Computed values

GaIn2As2Sb (P3m1) was studied in PET-OMAD-S (machine-learned potential), where its mean atomic volume equals 28.4 Å3/atom.